Computed values

Compound; Space group; System; Theory; Remark; Result
Ir2MnTe6; C2/m; (100) surface plane, Te-terminated, with Ir beneath; r2SCAN; -; local moment on the manganese atoms nearest the surface 3.72 μ_B
Br5Te4U; P-1; (010) surface plane, Br-terminated, with Br, Br and Br beneath; r²SCAN+rVV10; -; local moment on the uranium atoms nearest the surface 1.94 μ_B
Ba2CuF6; I4/mmm; (102) surface, ending in half a plane of F over Ba; r2SCAN; -; local moment on the copper atoms nearest the surface 0.70 μ_B
hexagonal FeGe; -; (0001) surface plane, terminated by half a layer of Ge, with Fe3Ge beneath; r2SCAN; -; local moment on the iron atoms nearest the surface 2.47 μ_B
U2N2Se; P-3m1; (10-10) surface, ending in half a plane of UN over half a plane of UN and Se; r2SCAN; -; local moment on the uranium atoms nearest the surface 1.57 μ_B
Ag2O8P2V; P2_1/c; (010) surface plane, O-terminated, with Ag beneath; r²SCAN+U; -; local moment on the vanadium atoms nearest the surface 0.76 μ_B
Ni2GeO4; Fd-3m; (100) surface, ending in half a plane of Ni2O4 over Ge; r²SCAN+U; -; local moment on the nickel atoms nearest the surface 1.53 μ_B
Mn3Pd7; C2/m; (100) surface, ending in Pd over Mn; r2SCAN; -; local moment on the manganese atoms nearest the surface 4.28 μ_B
O8Sc2V3; P-1; (001) surface plane, Sc-terminated, with 2 O beneath; r²SCAN+U; -; local moment on the vanadium atoms nearest the surface 1.39 μ_B
Ba3CoRu2O9; Cmcm; (001) surface, ending in half a plane of Co over BaO3; r²SCAN+U; -; "local moment on the cobalt atoms nearest the surface 2.33 μ_B; local moment on the ruthenium atoms nearest the surface 1.29 μ_B"
CCa2Fe2Si2; C2/m; (20-1) surface plane, Si-terminated, with Fe beneath; r2SCAN; -; local moment on the iron atoms nearest the surface 1.44 μ_B
Gd4B3C4; P2/m; (11-1) surface, ending in GdBC over Gd2BC2; r2SCAN; -; local moment on the gadolinium atoms nearest the surface 6.95 μ_B
Al4Cr3; I4/mmm; (101) surface plane, Al-terminated, with Cr and Al beneath; r2SCAN; -; local moment on the chromium atoms nearest the surface 3.49 μ_B
alpha-MnTe; -; (10-10) surface plane, Te-terminated, with 2 Mn beneath; r²SCAN+rVV10; -; local moment on the manganese atoms nearest the surface 4.32 μ_B
La2NiMnO6; P21/c; (010) surface, ending in 2 O over La2NiMnO2; r²SCAN+U; -; "local moment on the nickel atoms nearest the surface 1.61 μ_B; local moment on the manganese atoms nearest the surface 2.61 μ_B"
paramontroseite O2V; Pnma; (101) surface plane, O-terminated, with VO beneath; r2SCAN; -; local moment on the vanadium atoms nearest the surface 0.78 μ_B
Fe2O9Se3; P6_3/m; (10-10) surface plane, O-terminated, with Se and 2 O beneath; r²SCAN+U; -; local moment on the iron atoms nearest the surface 3.81 μ_B
AlSc2; P6_3/mmc; (0001) surface plane, terminated by half a layer of Sc, with ScAl beneath; r2SCAN; -; local moment on the scandium atoms nearest the surface 0.56 μ_B
CuGd3O6; P-1; (1-10) surface plane, O-terminated, with O and O beneath; r2SCAN; -; local moment on the gadolinium atoms nearest the surface 6.83 μ_B
CoErSi; Pnma; (100) surface plane, Si-terminated, with Co beneath; r2SCAN; 4f moments left out; local moment on the cobalt atoms nearest the surface 0.03 μ_B
FeGeHf; P-62m; (10-10) surface plane, Hf-terminated, with Ge beneath; r2SCAN; -; local moment on the iron atoms nearest the surface 2.90 μ_B
CoPd2Se2; Ibam; (010) surface plane, Se-terminated, with Pd beneath; r2SCAN; -; local moment on the cobalt atoms nearest the surface 1.31 μ_B
FeRh4Ge2; R-3m; (10-11) surface, ending in Rh over Ge, Rh and Fe; r2SCAN; -; "local moment on the rhodium atoms nearest the surface 0.55 μ_B; local moment on the iron atoms nearest the surface 3.33 μ_B"
perovskite IrO3Sr; Pnma; (010) surface plane, terminated by half a layer of Ir, with O beneath; r2SCAN; -; local moment on the iridium atoms nearest the surface 0.31 μ_B